Al3PAs2 (P3m1)
functional: DFT (PBEsol)
calculated band gap: 1.26 eV

Co3Ge2 (P-6m2)
functional: DFT (LDA)
remark: doubtful: it includes the strain energy of another functional's geometry
enthalpy of formation: -0.19 eV/atom

Ta$_2$NbV$_2$C$_5$ (Immm, orthorhombic)
functional: DFT (PBE)
maximum distance from V to its first-shell neighbors: 2.192 Å

GeBi$_2$S$_4$, atomically thin sheet, fixed GeBi$_2$Se$_4$ cell
functional: DFT (r2SCAN)
density of states within about 0.2 eV of the Fermi energy: 0.212 states/eV per atom

ZrHfSr$_2$N$_4$ (C2/m, monoclinic), uniaxial [100] strain of +4.5%
functional: vdW-DF-C09
remark: doubtful: the gap is so narrow that the bands may be crossed or inverted
calculated band gap: 0.03 eV

TiWO$_4$ (Cmmm, orthorhombic), uniaxial [010] strain of +3%
functional: DFT (PBE)
lattice parameter a: 6.696 Å
length of lattice vector b: 7.133 Å
c-axis length: 2.844 Å
mass per unit volume: 7.229 g/cm3
average nearest-neighbour interatomic distance: 1.999 Å
shortest O–neighbor distance in the first coordination shell: 1.975 Å

CsCl-type lithium auride, +1% biaxial strain parallel to (111)
functional: DFT (PBE)
calculated band gap: 0.00 eV

In$_8$Te$_2$Se$_5$S, atomically thin sheet, -1.5% in-plane uniaxial strain perpendicular to the shortest lattice vector
functional: DFT (PBEsol)
lattice parameter a: 4.076 Å
length of lattice vector b: 13.79 Å
average nearest-neighbour interatomic distance: 2.637 Å
out-of-plane distance between the outermost atoms: 5.723 Å
shortest S–neighbor distance in the first coordination shell: 2.516 Å
maximum distance from S to its first-shell neighbors: 2.550 Å

delafossite CuScO$_2$ (R$\bar{3}$m, rhombohedral), +2.25% shear, axes [11$\bar{2}$0] and [1$\bar{1}$00]
functional: DFT (PBE)
remark: doubtful
conduction-band effective mass: 0.66 m₀

InGa3As4 (Amm2), +4.5% biaxial strain in the (001) plane, other dimensions held
functional: DFT (PBEsol)
strain-induced change in total energy: 38.64 meV/atom
average of the two in-plane principal stresses (tension taken as positive): 5.284 GPa

Zn$_2$HgCdTe$_4$ (R3m, rhombohedral), +2.25% biaxial strain parallel to (0001)
functional: PET-OMAD-S (machine-learned potential)
average volume per atom: 32.1 Å³ per atom

Hf3O8 (Cmmm)
functional: MACE-MPA-0 (machine-learned potential)
average volume per atom: 14.0 Å³ per atom

InAlPAs (Pmm2)
functional: hybrid DFT (HSE06)
calculated band gap: 1.84 eV

strontium titanium oxide (Amm2, orthorhombic), pressurized to 6 GPa
functional: DFT (PBEsol)
lattice parameter a: 3.857 Å
length of lattice vector b: 5.455 Å
c-axis length: 5.454 Å
mass per unit volume: 5.311 g/cm3
average nearest-neighbour interatomic distance: 2.085 Å
relative change in volume ΔV/V$_0$: -3.111 %
experiment: SrTiO3 (Pm-3m) at ambient pressure: density 5.122 g/cm³ (293 K)

Zn$_2$Ni$_7$CoLa$_2$ (P$\bar{6}$m2, hexagonal), +1% biaxial strain parallel to (0001)
functional: DFT (PBEsol)
out-of-plane strain normal to (0001): -0.699 %

Sc2In2AlN5 (R3m)
functional: PET-OMAD-S (machine-learned potential)
c$_{44}$: 108.0 GPa
Hill-averaged Poisson ratio: 0.240
polycrystalline longitudinal sound velocity: 7.536 km/s
transverse elastic wave velocity in the polycrystal: 4.405 km/s
Debye characteristic temperature from elastic data: 651.3 K

TiZrHfN$_3$ (P3m1, trigonal), uniaxial [0001] strain of +1%
functional: DFT (PBEsol)
average volume per atom: 10.9 Å³ per atom

Sn$_4$NbS$_8$Se$_2$ (P3m1, trigonal)
functional: optB88-vdW
remark: doubtful: it includes the strain energy of another functional's geometry
enthalpy of formation: -0.52 eV/atom

WCaBa$_2$S$_6$ (I4/m, tetragonal), +3% biaxial strain in (100), no Poisson relaxation
functional: vdW-DF2
strain-induced change in total energy: 17.51 meV/atom
average of the two in-plane principal stresses (tension taken as positive): 3.204 GPa

dysprosium orthoaluminate (R$\bar{3}$c, rhombohedral)
functional: hybrid DFT (HSE06)
calculated band gap: 4.90 eV

Mo$_3$WC$_4$ (P6$_3$/mmc, hexagonal), +1.2% biaxial strain parallel to (0001)
functional: SCAN
density of states within about 0.4 eV of the Fermi energy: 0.345 states/eV per atom

Bi$_4$PO$_4$Cl (C2/m, monoclinic), -3% biaxial strain in (001), no Poisson relaxation
functional: DFT (PBE)
average nearest-neighbour interatomic distance: 2.383 Å
shortest Bi–neighbor distance in the first coordination shell: 2.218 Å
maximum distance from Bi to its first-shell neighbors: 2.405 Å

MgCdZn2O4 (Pmm2)
functional: DFT (LDA)
G$_{VRH}$: 34.07 GPa
VRH Young's modulus: 94.55 GPa
Hill-averaged Poisson ratio: 0.388
polycrystalline longitudinal sound velocity: 5.775 km/s
transverse elastic wave velocity in the polycrystal: 2.475 km/s

PbSiCSn (R3m, rhombohedral)
functional: DFT (r2SCAN)
density of states within about 0.2 eV of the Fermi energy: 0.340 states/eV per atom
Fermi velocity averaged over the Fermi surface: 8.586 10⁵ m/s